DFT results

Q: What does r2SCAN+rVV10 give for BaZnSe2 (space group Pnma)?
A: The bulk modulus is 42 GPa.

Task: estimate the r2SCAN+U result for orthorhombic Mn3TeO8 (space group Cmc2_1, No. 36).
Answer: 2p orbital population per O atom (occupied states) 5.0 and centroid of the occupied O 2p PDOS (E_VBM = 0) -3.49 eV